DFT results

[PET-OMat-S (machine-learned potential)] Ta5C2N3 (space group R-3m): K0 = 299 GPa